DFT results

Formula & Symmetry & System & Functional & Remark & Result \\
\hline
sinoite (disilicon dinitride oxide) & - & [001] axis strained by -1.5%, remaining dimensions unchanged & HSE06 & - & theoretical E_g 6.70 eV \\
Ti₂Ru₄IrAl₃ & No. 99 & - & PET-OMat-S (machine-learned potential) & without LO-TO splitting & highest Γ-point phonon frequency 371 cm⁻¹ \\
CaGa₂SiP₂N₂ & No. 42 & - & r2SCAN & - & ΔE_f -0.58 eV/atom \\
PdTe₅ & No. 10 & strained +5.4% in shear between [100] and [010] & r2SCAN & - & average nearest-neighbour interatomic distance 2.779 Å; minimum first-shell coordination distance d_min of Te 2.712 Å; maximum first-shell Te–neighbour separation r_max 3.544 Å \\